DFT results

slab model of the monoclinic HfO<sub>2</sub> (-111) surface (P21/c, free-standing, 6 cation layers), 2×1 cell, bare, doped with 1 Si for Hf per 87 Å² cell, dopants in the outermost cation layer
functional: PBEsol on r2SCAN+rVV10 geometries
remark: the same calculation in r2SCAN+rVV10 missed its lab check
E<sub>seg</sub> (vs. middle of the slab, negative = favorable): -1.185 eV per Si